Simulation summary

At the DFT-LDA level, CuZn6O7 (space group #44) (remark: doubtful) shows an electronic density of states near the Fermi level (within about 0.4 eV) of 0.279 states/eV per atom.
At the r²SCAN level, Hf5TiN6 (space group #123) (uniaxially strained by +2% along [100]) shows an electronic density of states near the Fermi level (within about 0.4 eV) of 0.328 states/eV per atom.
According to GGA-PBE, orthorhombic Ba2LaCu3O7 (remark: doubtful) has an electronic density of states near the Fermi level (within about 0.4 eV) of 0.359 states/eV per atom.
At the DFT-LDA level, NbCo (space group #221) (uniaxially strained by +1% along [111]) shows an electronic density of states near the Fermi level (within about 0.4 eV) of 1.438 states/eV per atom, a highest spin magnetic moment among all atomic sites of 0.678 Bohr magnetons, a strain energy Es of 0.336 meV atom⁻¹ and a uniaxial normal stress (compression negative) of 0.770 GPa.
According to rev-vdW-DF2, Ti2Sn2S5Se3 (space group Pm) (-2.4% uniaxial strain along [100]) has an electronic density of states near the Fermi level (within about 0.4 eV) of 0.297 states/eV per atom, a strain energy Es of 4.007 meV atom⁻¹ and a uniaxial normal stress (compression negative) of -2.300 GPa.
According to optB86b-vdW, ordered Cd0.5Zn0.5O (space group #99) (remark: doubtful) has an electronic density of states near the Fermi level (within about 0.4 eV) of 0.134 states/eV per atom.
According to WC, TiVO4 (space group #14) (+1.5% equibiaxial strain in (001)) (remark: doubtful) has an electronic density of states near the Fermi level (within about 0.4 eV) of 0.416 states/eV per atom and a spin polarization near the Fermi level of 79.79 %.
At the WC level, AlB5N3P3 (space group #38) (remark: doubtful) shows an electronic density of states near the Fermi level (within about 0.4 eV) of 0.135 states/eV per atom.